We ran r2SCAN+rVV10 on the band of the antisymmetric N-C stretch of CH3 bonded to N (3 modes per cell) at the reacting site after the step Ge-O-H* + Hf(NMe2)4 → Ge-O-Hf(NMe2)3* + HNMe2 (earlier: GeCl4 binds at O-H and loses Cl as HCl, then H2O replaces the grafted group's Cl with OH, releasing HCl (three times)) on OH-terminated α-cristobalite SiO2(101) with 4.9 single Si-OH groups per nm² (cell area 1.6 nm²) (remark: such values missed their lab check in r2SCAN+rVV10; the product may have lower forms) and found that its intensity-weighted average harmonic wavenumber is 1162 cm^-1.